Crystal & Space group & System & Theory & Remark & Result & experimental value \\
\hline
zirconium oxide(100) surface & Pca2$_{1}$ & film 7.9 angstroms in thickness & rSCAN & doubtful: a label or description may not fit the structure that was computed & EA 3.68 eV & ZrO2 (phase not stated): electron affinity = 2.5 eV \\
NbS$_{2}$Se$_{2}$W & Cm & - & PBE+D3(BJ) & - & atomic volume 19.1 Å^3/atom & - \\
tetragonal zirconium trialuminide & - & - & PBEsol & - & D(E) averaged from about 0.4 eV below to about 0.4 eV above E$_{F}$ 0.263 states/eV per atom & - \\
TiSiC2 & P3m1 & - & PET-OMAD-S+D3(BJ) (machine-learned potential) & - & atomic volume 11.4 Å^3/atom & - \\
rock-salt CsBr & Fm-3m & (001) surface, 3.6 Å film & revPBE+D3(BJ) & - & EA 1.24 eV & - \\
Fe$_{3}$Ni$_{2}$(0001) surface & R$\bar{3}$m & film 12.1 angstroms in thickness & PBEsol & - & theoretical E$_{g}$ 0.00 eV & - \\
O$_{9}$Pb$_{3}$Ti$_{2}$Zr & P4mm & neutral Ti-site vacancy (site 2 of 2), simulation box of 30 atoms & PBE & doubtful: the moment doesn't fit the electron count, so bands are partly filled on this k-mesh & total spin magnetic moment of the cell 1.107 μ_B; largest on-site spin moment 0.576 μ_B & - \\
HfZrTiN3 & Imm2 & (010) surface, 4.5 Å film & PBE & - & average nearest-neighbor distance 2.172 Å; film thickness measured between the outermost atomic centers 2.507 Å; shortest interatomic distance 2.150 Å & - \\
Ga$_{2}$GePt$_{6}$ & P$\bar{6}$ & - & optB88-vdW & - & D(E) averaged from about 0.4 eV below to about 0.4 eV above E$_{F}$ 0.457 states/eV per atom & - \\
4H-tin(IV) sulfide & P6$_{3}$mc & free-standing 2D crystal, 3 ML & PBE+D3 & - & ionization potential 6.66 eV & SnS2 (P-3m1): ionisation energy = 6.44 eV (single crystal, 300 K, slight surface contamination, possible band bending, XPS) \\
GeLi$_{4}$S$_{6}$Si & Cm & - & MACE-MPA-0 (machine-learned potential) & - & atomic volume 20.4 Å^3/atom & - \\
CN$_{2}$Nb$_{3}$(010) surface & Immm & film 8.8 angstroms in thickness & PBEsol & - & theoretical E$_{g}$ 0.00 eV & - \\